With r2SCAN+rVV10, we obtain for the reaction O-Ta(NMe2)4* + OH → O-Ta(NMe2)3(OH)* + NMe2 (ligand's substitution by a radical; following O-H* + Ta(NMe2)5 → O-Ta(NMe2)4* + HNMe2; the grafted Ta is bonded to one O of the surface) on α-cristobalite SiO$_2$(101) terminated by 4.9 non-geminal single silanol groups per nm² (A = 1.63 nm² per surface cell) (remark: an electron probably moves on adsorption; the saddle may be that of another motion; the surface has already gained unpaired spins) a zero-point energy correction to the activation energy from the adsorbed state of -0.07 eV.